KGe5As5P2 [P21/c] | r2SCAN, of the electrons alone, at long wavelengths | birefringence 0.904 | refr. index 3.016
K2NaBP2 [Ibam] | r2SCAN, of the electrons alone, at long wavelengths | birefringence 0.333
TiMoP4 [Cm] | r²SCAN | mass density 4.93 g/cm³ | E_coh 4.66 eV/atom | N(EF) 0.046 per eV per atom
zinc-blende MgS, temperature: 300 | Boltzmann equation in r2SCAN+rVV10 | direction-averaged lattice thermal conductivity κL at 300 K from dispersion-corrected r2SCAN 42.0 W/(m K) | worst-direction phonon thermal conductivity kph at 300 K (Boltzmann transport, r2SCAN) 42.04 W/(m K) | κL anisotropy (max/min) at 300 K from the r²SCAN phonon BTE 1.00 | ⟨Γ/ω⟩ (phonon BTE, r2SCAN, 300 K) 0.7 % | proportion of κL due to wave-like phonon tunnelling at 300 K (Boltzmann equation, r2SCAN) 0.0 %
Ag2PbZnS4 [I-4] | r2SCAN+rVV10 | average volume per atom 23 Å³/atom
CuAlSi2As4 [I-4] | DD-r2SCANH with spin-orbit coupling | Eg^dir − Eg (DD-r2SCANH) 0.00 eV
LuSI [Pmmn] | DD-r2SCANH with spin-orbit coupling | theoretical bandgap 4.1 eV
alpha-V2O5 | r²SCAN | low-frequency dielectric constant 17 [observed: static permittivity = 13.84]
CaNiCu3Al [Amm2] | phonons alone in r2SCAN, at 300 K | electron λ_mfp (300 K, r2SCAN) 10.2 nm
antiperovskite Y3InC | r²SCAN | ΔEf -0.7 eV/atom
RbKWO4 [C2/m] | r²SCAN | low-frequency dielectric constant 7
BaNiHfSe3 [Cmcm] | r2SCAN+rVV10 | ΔEf -1.5 eV/atom